DFT results

bare m-HfO₂(1̄11) surface, Cl atom (bonded to Al) of intact adsorbed AlCl3, surface concentration Γ = 0.76 nm⁻²; PBEsol ΔSCF on r²SCAN+rVV10 geometries (remark: not checked against measurements); ΔBE(Cl 2p3/2) vs. Cl bonded to Al in AlCl₃(g) -2.23 eV
bare (0001)-oriented ruthenium surface, Cl atom (bonded to Nb) of intact adsorbed NbCl5, surface concentration Γ = 0.99 nm⁻²; r²SCAN ΔSCF on r²SCAN+rVV10 geometries (remark: not checked against measurements; a charge-transfer final state, so the main line may lie higher); ΔEB(Cl 2p3/2) + Φ(adsorbate-free surface), relative to the average over 5 Cl bonded to Nb in gaseous NbCl₅ -3.36 eV; final-state (screening) part of the Cl 2p3/2 shift (relative to Cl bonded to Nb in gaseous NbCl5, a mean over 5 such atoms, after adding the adsorbate-free surface's work function) -1.94 eV
hydroxylated monoclinic ZrO2(-111), with 4.5 bridging OH per nm², Cl atom (bonded to Si) of intact adsorbed SiHCl3, coverage 0.75 per nm²; PBEsol ΔSCF on r²SCAN+rVV10 geometries (remark: not checked against measurements; at best metastable, as a reacted form is lower; a bond of the surface opens); ΔBE(Cl 2p3/2) vs. Cl bonded to Si in SiHCl₃(g) -3.40 eV